Calculated properties

bilayer of a-HfO2 on top of a-InGa3Zn2O8, Hf atom (bonded to 5 O at 1.94 to 2.41 Å and 1 F at 1.99 Å; bonded to the added F; 0.6 Å into the amorphous HfO2 from the interface) at an O vacancy with added F (charge +1; 1.1 Å into the amorphous InGa3Zn2O8 from the interface) in a stack / PBEsol ΔSCF on HSE06 geometries (remark: atoms' shifts narrowly missed their lab check; one small model of the interface; includes a wider rearrangement of the stack; the frozen core made Hf's shifts 21% too large in test molecules) / Hf 4f binding energy shift relative to the average inside the defect-free amorphous HfO2 0.26 eV / initial-state (IS) core-level shift ΔE_IS of Hf 4f, with the mean binding energy inside the defect-free amorphous HfO2 taken as zero 0.15 eV / Hf 4f CLS, screening part (ref. mean line inside defect-free a-HfO2) 0.11 eV
amorphous HfO2/monolayer WSe2 stack, Hf atom (bonded to 6 O at 1.98 to 2.34 Å; 2.4 Å from the defect's centre; 2.5 Å into the amorphous HfO2 from the interface) at an O vacancy (charge +2; 1.5 Å into the amorphous HfO2 from the interface) in a stack / r2SCAN ΔSCF on HSE06+D3(BJ) geometries (remark: atoms' shifts narrowly missed their lab check; one small model of the interface; includes a wider rearrangement of the stack; the frozen core made Hf's shifts 21% too large in test molecules) / Hf 4f core-level shift (CLS) referenced to the same atom in the defect-free cell 0.55 eV
o-phase Hf0.5Zr0.5O2(100) on an amorphous SiO2 layer, Hf atom (bonded to 1 N at 2.00 Å and 5 O at 2.00 to 2.31 Å; bonded to the added N; 0.6 Å into the orthorhombic Hf0.5Zr0.5O2 from the interface) at an O vacancy with added N (charge -1; 0.8 Å into the orthorhombic Hf0.5Zr0.5O2 from the interface) in a stack / HSE06 ΔSCF (remark: atoms' shifts narrowly missed their lab check; one small model of the interface; the alloy is an ordered stand-in; the frozen core made Hf's shifts 21% too large in test molecules) / Hf 4f CLS referenced to the mean line inside the orthorhombic Hf0.5Zr0.5O2 without the defect -0.73 eV
sapphire (Al2O3), zinc–hafnium defect pair (Zn_Al–Hf_Al), charge 0, atom: Hf with 6 O at 2.02 to 2.05 Å, part of the defect / HSE06 ΔSCF on r2SCAN geometries (remark: such values missed their lab check, which had only other elements; the frozen core may make Hf's shifts 10 to 20% too large) / Hf 4f XPS chemical shift vs. Hf on the Al site (q = +1) -0.73 eV
bilayer of a-HfO2 on top of a-InGaZn4O7, Hf atom (bonded to 7 O at 2.01 to 2.71 Å; 2.7 Å from the defect's centre; 3.9 Å into the amorphous HfO2 from the interface) at interstitial H (charge +1; 1.8 Å into the amorphous HfO2 from the interface) in a stack / HSE06 ΔSCF (remark: atoms' shifts narrowly missed their lab check; one small model of the interface; the frozen core made Hf's shifts 21% too large in test molecules) / Hf 4f binding energy shift relative to the average inside the defect-free amorphous HfO2 0.59 eV
monoclinic HfO2(001)/amorphous SiO2 stack, Hf atom (bonded to 5 O at 1.90 to 2.19 Å; 2.1 Å from the defect's centre; 1.7 Å into the monoclinic HfO2 from the interface) at an O vacancy (charge 0; 3.5 Å into the monoclinic HfO2 from the interface) in a stack / HSE06 ΔSCF (remark: atoms' shifts narrowly missed their lab check; one small model of the interface; the frozen core made Hf's shifts 21% too large in test molecules) / Hf 4f core-level shift (CLS) referenced to the same atom in the defect-free cell -0.81 eV
bilayer of a-HfO2 on top of a-InGaZnO4, Hf atom (bonded to 5 O at 1.94 to 2.12 Å; 2.4 Å from the defect's centre; 1.2 Å into the amorphous HfO2 from the interface) at an O vacancy (charge +2; 1.8 Å into the amorphous HfO2 from the interface) in a stack / HSE06 ΔSCF (remark: atoms' shifts narrowly missed their lab check; one small model of the interface; the frozen core made Hf's shifts 21% too large in test molecules) / Hf 4f binding energy shift relative to the average inside the defect-free amorphous HfO2 0.67 eV